NaCu2PSe4 (space group I-42m)
functional: r2SCAN+D3(BJ)
hole mass (harmonic mean over directions): 0.745 m_e